DFT results

r2SCAN+rVV10 with PBEsol's Born charges and ε∞ run on perovskite BaTiO3/BaSnO3 (111) superlattice, period of 2 + 2 cation planes, relaxed to zero stress, R-3m, pseudocubic frame with a ≤ b ≤ c, mechanically clamped single-domain response at 0 K (remark: this method missed its lab check; its symmetry isn't settled) finished: mean static permittivity = 2870, static permittivity normal to the layers = 39.1, static permittivity along a = 2870, static permittivity along b = 2870, static permittivity along c = 2870
PBEsol ΔSCF on r2SCAN geometries run on amorphous HfO2 and amorphous SiO2 between TiN(001) electrodes with 1.7 more O per nm², O atom (bonded to 2 Hf at 2.05 to 2.14 Å and 1 Ti at 2.06 Å; 2.8 Å from the defect's centre; 2.1 Å into the amorphous HfO2 from the electrode's outer plane) at an N vacancy (in the electrode's outer plane against the amorphous HfO2) in a stack (remark: atoms' shifts narrowly missed their lab check; one small model of the interface; the stack has a lower, rebuilt form; the shift's zero is unsure by a few tenths of an eV) finished: core-level O 1s binding-energy shift (relative to the mean line 3 to 5.5 Å from the metal in the amorphous HfO2 without the defect) = -0.67 eV, initial-state part of the O 1s shift (relative to the mean line 3 to 5.5 Å from the metal in the amorphous HfO2 without the defect) = -0.31 eV, final-state (screening) part of the O 1s shift (relative to the mean line 3 to 5.5 Å from the metal in the amorphous HfO2 without the defect) = -0.36 eV